Simulation summary

melt-quenched amorphous HfO$_{2}$-ZrO$_{2}$-Y$_{2}$O$_{3}$-TiO$_{2}$ (molar ratio 54.3:30.9:6.4:8.5) was studied in r2SCAN+rVV10 (remark: a learned potential made the glass; this method failed its lab check; its conductivities tend to be low), where its thermal conductivity (Allen-Feldman, 300 K) equals 0.881 W/(m K) and its thermal diffusivity at 300 K equals 0.348 mm²/s.